At the HISS level, a Si vacancy with 2 N in place of 2 C beside it near the interface of nitrided SiO2 on the polar faces of 4H-SiC (3.2 Å inside 4H-SiC at interface 1 with nitrided SiO2 (Si face, (0001))) (remark: one site in one model; the same calculation in HSE06 missed its lab check) shows a defect level (-1/-2) above EV of 4H-SiC of 2.65 eV.